{"compound": "CsLuO2", "space_group": "P21/m", "system": "temperature: 300, carriers: holes, doping: 19", "method": "r2SCAN", "share of polar phonons in the pure crystal's scattering of holes at 300 K [%]": 96, "holes' deformation potential [eV]": 0.6, "electronic permittivity, as AMSET was given it": 3.8}